Computed values

Calculations on Ni$_{5}$SbP (P4/mmm) with DFT-r2SCAN yield a magnetization of 0.048 T and an electron spin polarisation at ε$_{F}$ of 5 %.

Calculations on Ba2FeO4 (I4/mmm) with r²SCAN+U yield a magnetization of 0.44 T and an electron spin polarisation at ε$_{F}$ of 100 %.

Calculations on Ti$_{2}$NiS$_{4}$ (C2/m) with DFT-r2SCAN yield a magnetization of 0.018 T and an electron spin polarisation at ε$_{F}$ of -55 %.

With r²SCAN+rVV10, we obtain for USr$_{2}$Cs$_{3}$S$_{6}$ (C2/m) a magnetization of 0.031 T.

With DFT-r2SCAN, we obtain for Sc2MnPt9 (P4/mmm) a magnetization of 0.29 T and an electron spin polarisation at ε$_{F}$ of 9 %.

With DFT-r2SCAN, we obtain for OsCdCa$_{2}$O$_{6}$ (R3) a magnetization of 0.18 T and an electron spin polarisation at ε$_{F}$ of 100 %.

Calculations on PuCaCsBr$_{6}$ (P$\bar{3}$1c) with r²SCAN+rVV10 yield a magnetization of 0.16 T.

With r²SCAN+U, we obtain for CsRb2CeCl6 (P21/c) a magnetization of 0.031 T.

With r²SCAN+rVV10, we obtain for AgCuF5 (Cmcm) a magnetization of 0.12 T and an electron spin polarisation at ε$_{F}$ of -100 %.

With DFT-r2SCAN, we obtain for Co$_{5}$Zr$_{4}$Y (P4/mmm) a magnetization of 0.30 T and an electron spin polarisation at ε$_{F}$ of 59 %.

With r²SCAN+U+rVV10, we obtain for SnVBr4 (P2/m) a magnetization of 0.20 T.

Calculations on CaCo$_{2}$P$_{2}$O$_{8}$ (C2/c) with r²SCAN+U yield a magnetization of 0.22 T.

With r²SCAN+rVV10, we obtain for UBaK$_{2}$Se$_{4}$ (P2/m) a magnetization of 0.090 T.

With DFT-r2SCAN, we obtain for Al$_{11}$Ta$_{4}$Ti$_{9}$ (Cmmm) a magnetization of 0.067 T and an electron spin polarisation at ε$_{F}$ of 8 %.

With r²SCAN+rVV10, we obtain for AmAuBaSe$_{3}$ (Cmcm) a magnetization of 0.43 T and an electron spin polarisation at ε$_{F}$ of 100 %.

With DFT-r2SCAN, we obtain for Zn$_{2}$CoMg (I4/mmm) a magnetization of 0.24 T and an electron spin polarisation at ε$_{F}$ of -17 %.

With DFT-r2SCAN, we obtain for Fe$_{3}$Nb$_{7}$B$_{8}$ (P6/mmm) a magnetization of 0.13 T and an electron spin polarisation at ε$_{F}$ of -10 %.

With DFT-r2SCAN, we obtain for Cs2PaMo3O12 (R-3m) a magnetization of 0.039 T and an electron spin polarisation at ε$_{F}$ of 85 %.

With r²SCAN+rVV10, we obtain for Rb2TiVS4 (Fddd) a magnetization of 0.15 T.

Calculations on CuPtPd$_{2}$ (Cmcm) with DFT-r2SCAN yield a magnetization of 0.13 T and an electron spin polarisation at ε$_{F}$ of -30 %.

With r²SCAN+U, we obtain for Na10Mn2O9 (P-1) a magnetization of 0.23 T.

With r²SCAN+U, we obtain for CrRhTaO6 (P42nm) a magnetization of 0.24 T and an electron spin polarisation at ε$_{F}$ of 100 %.

With r²SCAN+U, we obtain for NpPaCr$_{2}$O$_{8}$ (C2) a magnetization of 0.16 T.

Calculations on KMg4Mn6O15 (Im-3m) with r²SCAN+U yield a magnetization of 0.86 T and an electron spin polarisation at ε$_{F}$ of 100 %.

Calculations on AuFe$_{4}$Ti (F$\bar{4}$3m) with DFT-r2SCAN yield a magnetization of 1.28 T and an electron spin polarisation at ε$_{F}$ of -44 %.

Calculations on UHgTl$_{2}$Br$_{8}$ (P2/m) with r²SCAN+U yield a magnetization of 0.050 T.

Calculations on Ba3PaRu2O9 (P-3m1) with DFT-r2SCAN yield a magnetization of 0.16 T and an electron spin polarisation at ε$_{F}$ of -100 %.

With r²SCAN+rVV10, we obtain for CsCuUS3 (Cmcm) a magnetization of 0.15 T.

With DFT-r2SCAN, we obtain for Am$_{2}$PN$_{4}$ (Pnma) a magnetization of 1.45 T and an electron spin polarisation at ε$_{F}$ of 100 %.

Calculations on UNaRbCl$_{6}$ (P$\bar{3}$1c) with r²SCAN+U yield a magnetization of 0.075 T.

Calculations on AmCrLiF$_{6}$ (P2$_{1}$/c) with r²SCAN+U yield a magnetization of 0.99 T.

Calculations on Pt$_{3}$Co (P6$_{3}$/mmc) with DFT-r2SCAN yield a magnetization of 0.65 T and an electron spin polarisation at ε$_{F}$ of -27 %. When Pt3Co (Pm-3m) is measured, the saturation magnetisation is 0.377 T.